HSE06 predicts that NaAg3HfS4 (P-43m) has a calculated maximum bandgap in the neighbourhood of the Fermi energy of 2.393 eV and a calculated gap between the highest occupied and lowest unoccupied levels of 2.393 eV.
PBEsol predicts that a thin (11-20)-oriented layer of InCe2 (thickness t ≈ 8 Å) has a work function of 3.3 eV.
PBEsol predicts that an As-on-Ge substitution (As_Ge) in monoclinic Au3BaGe (C2/m) (1/6 substitution) has an a-axis lattice constant of 9.034 Å, a lattice constant b of 9.061 Å, a lattice constant c of 5.529 Å, a mean dopant-site bond length (CN = 5) of 2.606 Å and a per-atom volume change ΔV/V0 of -0.189 %.
RPA@r²SCAN predicts that Ta3WB4 (Cm) has a formation enthalpy of -0.7 eV atom⁻¹.
PBEsol predicts that triclinic HfBi2SrSO5 (P1) has a volume of 17 Å3/atom.
LDA gives orthorhombic GaB2As2Sb (Imm2) (remark: doubtful: it includes the strain energy of another functional's geometry) a formation enthalpy of 0.2 eV atom⁻¹.
OFR2 predicts that NbAu4 (I4/mmm) has a density of states within about 0.2 eV of the Fermi energy of 0.504 states/eV per atom.
PBEsol predicts that a Pb-on-Al substitution (Pb_Al) in H-phase AlTi2C (25% Pb substitution) has a density of states within about 0.4 eV of the Fermi energy of 0.394 states/eV per atom.
PBEsol0 gives monoclinic Au2CaGeS2Se2 (C2) a calculated bandgap of 2.9 eV.
r2SCAN gives a neutral Al monovacancy (V_Al) in rhombohedral Al6CuPdBa2 (R-3m) (40-atom supercell) an average nearest-neighbor outward relaxation at the defect site of -0.041 Å and a largest displacement of a host atom of 0.171 Å.
PBEsol+DMFT gives tetragonal Ni5CuTe8 (I-4m2) a maximum PM-phase persistent d-shell moment of 0.113 μB and a max. d-shell μ_inst of 1.017 μB.
PET-OMat-S (machine-learned potential) gives tetragonal CuAgBaSb2 (P4/nmm) a volume of 26 Å3/atom.
optB88-vdW predicts that the (10-10) facet of hexagonal InAu2Ca (P6_3/mmc) (8.1 Å thick) (remark: doubtful) has a density of states within about 0.2 eV of the Fermi energy of 0.519 states/eV per atom.
HSEsol predicts that a neutral Au-on-Rh antisite in RhAu2Bi4 (C2/m) (28-atom cell) has a density of states within about 0.4 eV of the Fermi energy of 0.396 states/eV per atom.
BEEF-vdW gives the (001) facet of orthorhombic Rh2Mo (Pnma) (4.1 Å thick) (remark: doubtful: it includes the strain energy of another functional's geometry) a surface energy per unit area of 2.7 J/m2.
LDA gives a sheet of PbCdBr2I2 (C2/m) (1 layer) an IP of 6.6 eV.
PBEsol predicts that monoclinic ZnMgSe2 (Cm) has a mass density of 4.242 g/cm³, a ⟨dNN⟩ of 2.475 Å, an a-axis lattice constant of 13.56 Å, a lattice constant b of 4.080 Å, a lattice constant c of 7.113 Å and a conventional-cell β of 99.81 °.
r2SCAN predicts that trigonal InAlW2O8 (P-3m1) has a formation enthalpy of -1.9 eV atom⁻¹.
SOGGA gives a thin (001)-oriented layer of MnZrGe (thickness ≈ 14 Å, indices referred to the ordered cell, Ta substituted for the outermost Zr) a work function of 3.7 eV.
HSE06 predicts that monoclinic NiY2Si2 (C2/m) has a calculated bandgap of 0.0 eV.
r2SCAN predicts that monoclinic Pt2LaCa3Si2 (Pm) has an incompressibility of 59 GPa.
HSE06 predicts that tetragonal Pt3Ge (I4/mcm) has a density of states within about 0.4 eV of the Fermi energy of 0.235 states/eV per atom.
M06-SX predicts that tetragonal SnAg2BeTe4 (I-42m) (remark: doubtful: the average over energy may be far from the value at the Fermi level itself, and can even change the other way) has a density of states within about 0.4 eV of the Fermi energy of 0.029 states/eV per atom.
HSE06 gives a Si-on-Cu substitution (Si_Cu) (site 1 of 2) in kesterite-type SnZnCu2Se4 (1/8 substitution) (remark: doubtful: it includes the strain energy of another functional's geometry) an energy of substitution of 3.4 eV.